Simulation summary

HSE06 on r2SCAN geometries predicts that GaAs (F-43m) with Sn on 3.12% of the As sites (6.9×10²⁰ cm⁻³) (periodic array of neutral dopants, at the undoped r2SCAN lattice, no spin-orbit coupling) (remark: not checked against measurements) has an average energy of the Sn p-derived valence-band level, referenced to the valence band maximum of -0.89 eV, a bottom of the Sn p level in the valence band (above the valence band edge) of -0.89 eV, an E_top of the Sn p valence-band level, E − E_VBM of -0.89 eV, a filling of the valence-band Sn p level of 100 % and a share on Sn of the Sn p level in the valence band of 25 %.
harmonic transition-state theory on RPBE//rev-vdW-DF2 predicts that the AlBrI₂* → AlBrI* + I* step on Al-terminated D0₂₃-ZrAl₃(110) (remark: the saddle is mainly another motion than the bond's breaking) has a log10 kf(200 °C) in s⁻¹ of 12.1, a log10 kf(300 °C) in s⁻¹ of 12.1, a log10 kf(400 °C) in s⁻¹ of 12.2, a log10(k_rev/s⁻¹) at 300 °C, per site at unit coverages of 9.4 and a log10 of the reactive uptake coefficient per gas-surface collision at T = 300 °C of 0.0.
DD-r2SCAN gives the Ta-Ba pair (Ta_Hf–Ba_Hf) in monoclinic HfO₂ [No. 14] (net spin 1 μB at charge 0 and 0 μB at charge -1, in a metastable form at charge -1) (remark: one charge is never the lowest (negative U); such values missed their lab check) an Eem for electron capture at q = 0 (vertical, if radiative) of 3.00 eV and a vertical optical transition energy for electron ionization at q = -1 of 6.02 eV.
r2SCAN molecular dynamics gives one impact of a neutral 25 eV Ar atom on reconstructed amorphous SiO₂ with F (incident along the normal, aimed at a point 0.1 Å from the highest atom, which is F, on a line that passes 0.10 Å from F 0.8 Å above the top and 1.02 Å from Si 0.4 Å below the top, slab at 0 K, depths below the host's highest atom, negative above it) (remark: the total energy wasn't well conserved; one trajectory, not a mean; a learned potential made the glass) a slab kinetic energy at 109.3 fs of 11.48 eV, a slab kinetic energy at 309.9 fs of 5.95 eV, a slab kinetic energy at 513.9 fs of 3.72 eV, a slab kinetic energy at 708.9 fs of 2.26 eV and a slab kinetic energy at 945.9 fs of 1.37 eV.
HISS gives a Ge dangling bond (backed by two Si and one Ge) near the interface of SiO2 on relaxed Si0.5Ge0.5(001) (0.5 Å into the Si0.5Ge0.5 from interface 2, total charge +1, reaction: Ge-H + H in a bond of the channel → bare Ge + H2) (remark: one path at one site in one model; the reactants have a lower arrangement; the same calculation in HSE06 missed its lab check) an energy of the reaction's starting state measured from an isolated uncharged dangling bond, H₂ in vacuum and a hole at the Si₀.₅Ge₀.₅ valence-band top of -0.50 eV.
PBE0-D3(BJ)/SMD//B3LYP-D4 gives the aqueous cleavage of the Ge-Ge bond of GeH3-GeH3 (a cluster model of germanium) by HF2⁻ with NH4⁺ (3 further explicit waters, etchant at 1 mol/L, its parts already together, direct path with no adduct) (remark: this method missed its lab check; the change with temperature is unreliable; ωB97M-V's barriers for Ge and SiGe are far above those from measured etch rates) a log10 of the per-bond transition state theory rate in s⁻¹ at 80 °C with 1 M preformed etchant complex of -10.9.
rev-vdW-DF2 on r2SCAN+rVV10 geometries gives one CO2 molecule in glassy TiSi₂O₆ (at one cell's bottleneck, in a ring of 3 Ti, 3 Si and 6 O atoms, centred 2.28 Å from the nearest atom of the undisturbed glass, closest contact O to O 2.58 Å) (remark: not checked against measurements; a learned potential made the glass; for the intact gas, which may also react with the glass) an Ea for permeation (highest transition state on the easiest route through the glass vs. the free gas) of 1.00 eV and a migration barrier from the lowest-energy site to the highest saddle point on the most favorable path through the glass of 1.45 eV.
r2SCAN-D4/SMD//B3LYP-D4 gives oxidation in aqueous solution of the Si-Si bond in Si(OH)-Si at a corner atom of a ten-silicon-atom cage capped with H, mimicking a (111) face, by H₂O₂ together with NH₃ (3 further explicit waters, etchant at 1 mol/L, its parts already together, multistep oxidation) (remark: this method missed its lab check; the change with temperature is unreliable; rough, as its top isn't a saddle) a log10 of the per-bond transition state theory rate in s⁻¹ at 80 °C with 1 M preformed etchant complex of 1.3.
r2SCAN+rVV10 gives Y,W-codoped polar orthorhombic HfO₂ (Pca2₁) with 6.25% Y and 3.12% W on the cation sites (stress-free, one quasi-random Hf29Y2WO64 cell, uniform polarization reversal through the tetragonal structure) (remark: this method missed its lab check; real films switch at far lower fields) an ideal coercive field from the steepest point of the switching energy profile, forward of 14.5 MV/cm and a homogeneous-switching coercive field from the path's steepest slope, backward of 15.9 MV/cm.
LAK ΔSCF on r2SCAN geometries predicts that an N atom (bonded to 5 Ta at 2.03 to 2.17 Å; 3.2 Å from the defect's centre; 2.7 Å into the electrode from the electrode's outer plane) at interstitial O (3.3 Å into the electrode from the electrode's outer plane) in a stack of TaN(001)/amorphous SiO₂/TaN(001) with an excess of 4.0 O atoms nm⁻² (remark: atoms' shifts narrowly missed their lab check; one small model of the interface; includes a wider rearrangement of the stack) has a change in the same atom's N 1s binding energy on introducing the defect of -1.43 eV.
DLPNO-CCSD(T)/CBS//B3LYP-D4 plus ωB97M-V/SMD solvation predicts that Si-O bond breaking by NH₃(aq) in SiO₂ modeled as a SiF₃-OSiH₃ cluster (3 further explicit waters, etchant at 1 mol/L, associative path) (remark: this method missed its lab check; another of the molecules may react from a side branch more easily) has a maximum Gibbs energy rise from the reactants or any minimum to a later transition state at 25 °C of 43.8 kJ mol⁻¹ and a common logarithm of the transition-state theory (TST) rate per bond per second in 1 molar etchant at 25 °C of 5.1.
HSE06 on r2SCAN geometries predicts that an O atom (bonded to 2 In and 2 Zn; 2.99 Å from the defect) at two interstitial H from a split H2 (charge 0; as one H on metal and a hydroxyl; the metals nearest to either H are Zn at 1.6 Å, Zn at 1.7 Å, In at 2.6 Å, Zn at 2.6 Å and In at 2.6 Å) in amorphous In-Zn oxide (In:Zn = 2:1) (remark: such values missed their lab check; a learned potential made the glass) has an electric quadrupole coupling constant C_Q of the O-17 nucleus of 1.91 MHz.
r2SCAN on r2SCAN+rVV10 geometries gives a surface Ga atom (bonded to 3 N, and to Cl of the adsorbate; 0.1 Å below the adsorbate-free surface's top heavy atom; one of 2 alike) beside intact adsorbed TiCl4 on bare, unpassivated (101̄0) GaN (coverage 1.01 per nm²) (remark: partly dissociated, with a bond stretched by over 18%) a net Bader charge of the gallium atom in the ground state of 1.60 e and a Bader charge on Ga in the core-hole state, including the charge of the hole of 1.89 e.
ωB97M-V/C-PCM//B3LYP-D4 gives the aqueous cleavage of the Si-N bond of SiF3-NHCH3 (a cluster model of SiCN) by water (helped by H3PO4) (3 further explicit waters, etchant at 1 mol/L, associative path) (remark: this method missed its lab check; the change with temperature is unreliable; ωB97M-V's Si-N barriers are far below those from measured etch rates) a common logarithm of the transition-state theory (TST) rate per bond per second in 1 molar etchant at 80 °C of 5.7 and a common logarithm of the transition-state theory (TST) rate per bond per second in 1 molar etchant at 160 °C of 5.4.
harmonic transition-state theory on rev-vdW-DF2 gives the reaction HCOOH* → HCO* + OH* on Ir(211) precovered with 1.8 CH2CHCH2 per nm² (1.09 nm² cell) (remark: this method missed its lab check on clean surfaces' barriers) a log10 kf(200 °C) in s⁻¹ of 7.3, a log10 kf(300 °C) in s⁻¹ of 8.2, a log10 kf(400 °C) in s⁻¹ of 8.8 and a log10(k_rev/s⁻¹) at 300 °C, per site at unit coverages of 1.3.
TASK on r2SCAN geometries gives GaAlAs₂ (P-4m2) doped with sulfur to 6.8×10²⁰ cm⁻³ (3.12% of the arsenic sites) (ordered alloy, periodic array of neutral dopants, at the undoped r2SCAN lattice, no spin-orbit coupling) (remark: not checked against measurements) a doping-induced shift of the lowest level of the split conduction band edge of -0.191 eV, a spectral weight of the lowest level of the split conduction band edge of 38 %, a ΔEC on doping, 2nd-lowest sublevel of the split edge of -0.063 eV, a spectral weight (split conduction band edge, 2nd-lowest level) of 47 %, a doping-induced shift of the third-lowest CBM sublevel of 0.098 eV and a SW of the third-lowest conduction-band-edge sublevel of 10 %.
HSE06 predicts that Cd on Zn's site next to a vacancy of Zn in wurtzite ZnO [P63mc] (in the lowest form on its migration path) (remark: a rival form or path lies close; not checked against measurements) has a minimum principal component of the elastic dipole tensor, charge state -2, Fermi level at the valence band maximum (positive for expansion) of 6.2 eV, an intermediate principal component of the defect elastic dipole in charge state -2, Fermi energy at the valence-band maximum, positive for a defect that expands the host of 8.5 eV and a highest principal component of the elastic dipole tensor, P_max (charge state -2, Fermi level at the valence band maximum, positive for expansion of the host) of 9.5 eV.
rev-vdW-DF2//r2SCAN+rVV10 gives the reaction O(surface) + 2 HF(g) → 2 F(surface) + H2O(g) on originally bare (11̄02) face of alpha-Al₂O₃ with 4.1 oxygen atoms removed per square nanometer and 2 F put in place of each (1.22 nm² cell) (remark: not checked against measurements; a rebuilt layer, which a real surface needn't reach) an integral reaction energy at this coverage, averaged from zero coverage of -2.07 eV and an average reaction energy from 1.6 per nm² to this coverage of -2.12 eV.
r2SCAN on HSE06 geometries predicts that the F-Al pair (F_O–Al_Zr) in ordered Hf₀.₅Zr₀.₅O₂ [No. 7] (polar orthorhombic phase, Hf and Zr in alternate (001) planes, charge -1, spin 1/2, on the O site with 1 Hf and 2 Zr at a mean 2.11 Å, about C1 symmetry) has a total aluminum spin population of 0.00 electrons, a total fluorine spin population of 0.05 electrons, a total hafnium spin population of 0.17 electrons, a total oxygen spin population of 0.27 electrons and a total zirconium spin population of 0.51 electrons.
rev-vdW-DF2 predicts that the reaction Rh(acac)(CO)2* → Rh(CH3C(O)CHC(CH2)O)(CO)2* + H* on Rh(211) precovered with 5.6 CH3 per nm² (1.78 nm² cell, acac: acetylacetonate) (remark: this method missed its lab check on clean surfaces' barriers; it binds differently on the clean surface) has an ETS(covered) − ETS(clean), both relative to the gas phase of 1.78 eV.
HSE06 on r2SCAN geometries predicts that an O atom (bonded to 3 In; 3.89 Å from the defect) at interstitial H (charge -1; as H on metal; nearest metals In at 1.8 Å, In at 2.0 Å, In at 2.1 Å, Ga at 3.2 Å and In at 3.5 Å) in amorphous In-Ga oxide (In:Ga = 2:1) (remark: such values missed their lab check; a learned potential made the glass; usually not the lowest form at this charge) has an electric quadrupole coupling constant C_Q of the O-17 nucleus of 5.22 MHz.
HSE06 on r2SCAN geometries gives an H atom (neighbours Ga at 1.61 Å (which has 4 O), In at 2.14 Å (4 O); nearest O at 2.45 and 2.47 Å) at an O vacancy holding one H (charge -1; as H on metal; the missing O was bonded to 1 In, 2 Ga and 1 Zn; nearest metals In at 1.6 Å, Ga at 2.0 Å, Ga at 2.1 Å, Zn at 2.7 Å and Ga at 3.5 Å) in amorphous In-Ga-Zn oxide (In:Ga:Zn = 2:3:1) (remark: such values missed their lab check, which had only other elements; a learned potential made the glass; it may ionize in a larger cell; metals trap two of the electrons, and in HSE06 such forms are almost never as stable as charge +1) a ²H quadrupolar coupling constant (C_Q) of 0.072 MHz and a η (EFG) of 0.09.
HISS + one-dimensional multiphonon theory with HSE06 coupling gives the vacancy-Al pair (V_Zn–Al_Zn) in InGaZnO₄ [No. 10] (with its cations ordered, net spin 1 μB at charge 0 and 0 μB at charge -1) (remark: one charge is never the lowest (negative U); the carrier changes its orbital on the way; such values missed their lab check badly, and real capture can be far faster) a direct multiphonon electron capture cross-section at 300 K, charge state 0 of 1.2e-18 cm².
r2SCAN on HSE06 geometries gives the Ti-Hf pair (Ti_Zr–Hf_Zr) in monoclinic ZrO₂ [No. 14] (charge -2, spin 1, about C1 symmetry, nucleus: Hf with 7 O at 2.08 to 2.27 Å, part of the defect, 3.4 Å from the atom with the most spin) (remark: hardly checked against measurements for such a metal; the isotropic part lacks core polarization) an isotropic component of the ¹⁷⁷Hf hyperfine tensor of 3.21 MHz and a ¹⁷⁷Hf anisotropic hyperfine parameter b (A∥ = a + 2b) of -0.12 MHz.
rev-vdW-DF2 gives a 2-atom Ni cluster on Si(111), with one H on each top Si atom (lowest form found, including any reaction with the surface) (remark: the same calculation in r2SCAN+rVV10 missed its lab check; an atom lies within the surface; the lowest form lies wholly beneath the top layer; includes the cost of raising sunken adatoms to the surface; it reacts with the surface, and a lower structure may well be missing) an energy per atom to break the cluster up completely into isolated adatoms on the surface of 0.02 eV.
LAK on r2SCAN geometries gives ZnSe (F-43m) with Cu on 6.25% of the Zn sites (1.4×10²¹ cm⁻³) (periodic array of neutral dopants, at the undoped r2SCAN lattice, no spin-orbit coupling) (remark: not checked against measurements; its carriers are neither clearly free nor bound) a dopant-induced CB edge shift (host-core reference) of 0.072 eV, a retained spectral weight at the conduction band minimum (CBM) of 99 %, a Cu character of the CBM of 1.9 % and a conduction band edge spin splitting (minority minus majority) of 0.013 eV.
r2SCAN-D4//ωB97X-D3(BJ) gives the prereaction complex for gas-phase formation of Ti(CH₃O)₂I₂ and HI from Ti(CH₃O)I₃ and CH₃OH by protonolysis (singlet) (remark: not checked against measurements) an enthalpy relative to the separated reactants at 298 K of -54.7 kJ mol⁻¹.
r2SCAN gives N on Si's site at the threading edge (a-type) dislocation in SiC [P63mc] (4H polytype, Burgers vector 1/3⟨11-20⟩, line along [0001], glide plane (1-100), lowest core structure found, one defect per 10.1 Å of line) (remark: this method missed its lab check in Si; may not be converged with the cell's size; a better reconstructed core would probably bind less) a defect–dislocation binding energy at EF = EV + 0.69 eV, positive for attraction of 5.59 eV and a defect–dislocation binding energy at EF = EV + 1.38 eV, positive for attraction of 5.56 eV.
DD-RSH-CAM gives the Mg interstitial (Mgᵢ) in C-type La₂O₃ (remark: this charge state isn't settled) a nearest-neighbour Mg–O distance, charge state +2 of 1.92 Å.
PBEsol on r2SCAN+rVV10 geometries gives a shorted capacitor of polar (Pca21) Hf0.5Zr0.5O2 (111) between Ir(111) electrodes (6 cation planes thick, ordered alloy, fcc Ir strained to fit the film, abrupt single-domain model, polarization counted from cubic fluorite, with 1/2 O removed and 1/2 N added for each outermost cation at its top interface) (remark: not checked against measurements) a shift in the average of the top and bottom electron barriers on switching the polarization from down to up of -0.20 eV and a [E(P↑) − E(P↓)]/A of 0.03 J/m^2.
r2SCAN with HSE06 band edges gives Bi on Al's site in rhombohedral LaAlO3 (remark: spin-orbit coupling matters here, and is left out; r2SCAN misplaces the host's 4f levels; the host's gap may be too narrow) an E(2+/0) - E_VBM of 2.88 eV and an E_CBM - E(2+/0) of 2.44 eV.
r2SCAN ΔSCF on r2SCAN+rVV10 geometries predicts that a C atom (in C11H24N3Zr; bonded to 3 H and N; one of 6 alike) of reacted ZrCp(NMe2)3 (turned into C11H24N3Zr (with H from the slab, on O)) on Si0.5Ge0.5(100), with OH on each dimer's Si and H on its Ge, on alternate sides of the row (coverage 0.82 per nm²) (remark: its lab check passed, but had no case like this; one random arrangement of the alloy; other products may be lower) has a C 1s core-level binding energy (CLBE, from the surface's pre-adsorption vacuum level, aligned to one measured peak) of 290.14 eV.